Formula & Case & Method & Calculated widest DOS gap near the Fermi level E$_F$ [eV] & Calculated energy gap between occupied and unoccupied states [eV] \\
\hline
Pt$_3$TeS$_4$Se & point defect I$_\text{S}$ (site 1 of 2) in a sheet, 1/16 substitution & MS0 & 1.405 & 0.000 \\